compound & space group & method & remark & result \\
\hline
In3GaSe3S & P3m1 & GW (G₀W₀@PBE) & - & theoretical minimum direct energy gap 1.071 eV \\
InAl6PAs6 & Imm2 & PET-MAD-S 1.6 (machine-learned potential) & - & elastic Debye temperature θ_D 366.5 K \\
A-type La2O3 & - & DFT (PBE) & doubtful & effective mass of electrons 1.49 m_e \\
VNbO4 & Cmmm & DFT (PBE) & - & DOS near E_F (about ±0.2 eV) 0.557 states/eV per atom; spin polarization near the Fermi level 84.53 %; largest on-site spin moment 1.596 μB \\